{"formula": "InAlPAs", "sg": "Pmm2", "case": "shear strain of +3% between the [100] and [001] directions", "xc": "PBEsol", "remark": "doubtful", "average electron effective mass [m_e]": 0.10}
{"formula": "LiGaSiO₄", "sg": "C2/m", "case": "under 12 GPa pressure", "xc": "r2SCAN", "average electron effective mass [m_e]": 0.44}
{"formula": "CdZn₃Te₄", "sg": "Cm", "case": "under 12 GPa pressure", "xc": "GLLB-SC", "average electron effective mass [m_e]": 0.24}
{"formula": "RbLiNb₂O₆", "sg": "R32", "xc": "PBE", "average electron effective mass [m_e]": 0.48}
{"formula": "BiSbSe₂Te", "case": "two-dimensional structure", "xc": "GLLB-SC", "average electron effective mass [m_e]": 0.13}
{"formula": "GeSn₂N₄", "sg": "Pm", "case": "under 6 GPa pressure", "xc": "PBE", "average electron effective mass [m_e]": 0.18}
{"formula": "Ga2AlAsSb2", "sg": "P3m1", "xc": "PBE", "remark": "doubtful: the gap is so narrow that the bands may be inverted", "average electron effective mass [m_e]": 0.05}
{"formula": "Zn₄GeSiO₈", "sg": "I-4", "xc": "PBEsol", "average electron effective mass [m_e]": 0.29}
{"formula": "Na₂NiTiO₄", "sg": "P2/m", "case": "(100) biaxial strain, ε = -0.75%", "xc": "PBE", "remark": "doubtful", "average electron effective mass [m_e]": 1.75}
{"formula": "Cd₄S₃Se", "sg": "P3m1", "case": "(0001) biaxial strain, ε = -0.5%", "xc": "PBE", "average electron effective mass [m_e]": 0.10}
{"formula": "Mg₅Sn₂O₇", "sg": "C2/m", "case": "at the lattice parameters of Mg₅Zn₂O₇", "xc": "PBEsol", "average electron effective mass [m_e]": 0.48}
{"formula": "K₂PdC₂", "sg": "P-3m1", "xc": "PBEsol", "average electron effective mass [m_e]": 0.37}
{"formula": "alpha-B₆O", "case": "under uniaxial strain of +1.6% in the [1-100] direction", "xc": "BLYP", "average electron effective mass [m_e]": 0.36}
{"formula": "Li8SiGeO8", "sg": "Amm2", "case": "+0.5% uniaxial strain along [010]", "xc": "PBE+D3", "average electron effective mass [m_e]": 0.64}
{"formula": "TiSi2O6", "sg": "C222", "case": "+1.5% biaxial strain in the (001) plane, other dimensions held", "xc": "r2SCAN", "average electron effective mass [m_e]": 3.32}
{"formula": "TaNbV₂O₁₀", "sg": "Pm", "case": "under 5 GPa pressure", "xc": "revPBE", "remark": "doubtful", "average electron effective mass [m_e]": 1.75}
{"formula": "Sr₂HfTiO₆", "sg": "P4/m", "case": "(001) biaxial strain, ε = +0.75%", "xc": "PBE", "average electron effective mass [m_e]": 0.71}
{"formula": "ZnO", "sg": "P42/mnm", "case": "+1% biaxial strain in the (001) plane", "xc": "r2SCAN", "average electron effective mass [m_e]": 0.20, "measured": "unstrained ZnO (wurtzite, P63mc): electron mass = 0.28 m_e (isotropic)"}
{"formula": "B₂NP", "sg": "Amm2", "case": "under 3 GPa pressure", "xc": "optB88-vdW", "average electron effective mass [m_e]": 0.41}
{"formula": "CdSnO₃", "sg": "C2/m", "xc": "LAK", "average electron effective mass [m_e]": 0.22}
{"formula": "B3 AlP", "case": "(111) plane strained biaxially by +1.6%, remaining dimensions unchanged", "xc": "WC", "average electron effective mass [m_e]": 0.33}
{"formula": "TaNbO₅", "sg": "P2/m", "case": "(001) biaxial strain, ε = -2.4%", "xc": "PBEsol", "average electron effective mass [m_e]": 0.72}
{"formula": "Ga₃AlAs₄", "sg": "Pm", "case": "shear strain of +4.5% between the [001] and [100] directions", "xc": "SCAN", "average electron effective mass [m_e]": 0.05}
{"formula": "4H-SiC", "case": "(11-20) biaxial strain, ε = +2%", "xc": "PBEsol", "average electron effective mass [m_e]": 0.35, "measured": "unstrained SiC (4H, P63mc): electron mass = 0.36 m_e (300 K)"}
{"formula": "Zn₂Cd₃S₄Te", "sg": "I-4m2", "xc": "PBEsol", "average electron effective mass [m_e]": 0.10}
{"formula": "Li₄AgF₅", "sg": "R-3m", "case": "(0001) biaxial strain, ε = +3%", "xc": "PBE", "average electron effective mass [m_e]": 1.51}
{"formula": "In₂Hf₂O₇", "sg": "C2/m", "case": "shear strain of +0.75% between the [010] and [100] directions", "xc": "PBE", "average electron effective mass [m_e]": 0.47}
{"formula": "Sn₂S₃Se", "sg": "Cm", "case": "under 1.5 GPa pressure", "xc": "r2SCAN+D3(BJ)", "remark": "doubtful", "average electron effective mass [m_e]": 0.34}
{"formula": "Mo₂Se₃Te", "sg": "P3m1", "case": "(0001) biaxial strain, ε = +2.4%", "xc": "PBE+D2", "average electron effective mass [m_e]": 0.68}
{"formula": "Ca2BiTaO6", "sg": "Pmm2", "xc": "PBE", "average electron effective mass [m_e]": 2.46}
{"formula": "zinc-blende GaN", "sg": "F-43m", "xc": "PBE", "average electron effective mass [m_e]": 0.16, "measured": "electron mass = 0.15 m_e (zincblende, band edge)"}
{"formula": "WMoS₂Se₂", "sg": "Cm", "case": "(100) biaxial strain, ε = +1.5%", "xc": "PBE+D3(BJ)", "remark": "doubtful", "average electron effective mass [m_e]": 0.75}